Within DFT-r2SCAN, hcp Mg is found to have a DOS within ~0.4 eV of E_F of 0.355 states/eV per atom.

ZrTi6Sn4 (R-3m) was studied in revTPSS, where its DOS within ~0.4 eV of E_F equals 1.055 states/eV per atom.

Sr2Pt4CuAl3 (P-4m2) was studied in HSE12, where its DOS within ~0.4 eV of E_F equals 0.355 states/eV per atom.

Within DFT-HSE06, a neutral Nb-site vacancy (VNb) (site 1 of 5) in TaNb14Sb (P4/mmm) (32-atom cell) is found to have a DOS within ~0.4 eV of E_F of 0.847 states/eV per atom.

Ca2RhZn3 (R-3m) was studied in r2SCAN-L, where its DOS within ~0.4 eV of E_F equals 0.591 states/eV per atom.

Ti3Si (Pm-3n) was studied in LDA (VWN), where its DOS within ~0.4 eV of E_F equals 1.451 states/eV per atom.

A neutral La-site vacancy (VLa) (next to 4 Ba and 8 La) in BaLa4 (I4/mmm) (25-atom cell) was studied in OFR2, where its DOS within ~0.4 eV of E_F equals 1.681 states/eV per atom.

Within HSE12, Ca5MgGa2 (Fmmm) is found to have a DOS within ~0.4 eV of E_F of 0.623 states/eV per atom.